| Compound | Theory | Softest optical mode frequency at q = 0 in GGA-PBEsol (negative if unstable) [cm^-1] | Highest Γ-point phonon frequency without LO-TO splitting (PBEsol) [cm^-1] | PBEsol-calculated frequency of the lowest-lying cell-doubling phonon (negative for an unstable mode) [cm^-1] | Most negative imaginary-mode wavenumber calculated with the PBEsol functional (0 if none) [cm^-1] | Highest phonon frequency calculated with PBEsol [cm^-1] | Centroid of the PBEsol phonon density of states [cm^-1] |
|---|---|---|---|---|---|---|---|
| B2 ScCo | PBEsol, harmonic | 222 | 222 | 140 | 0 | 324 | 195 |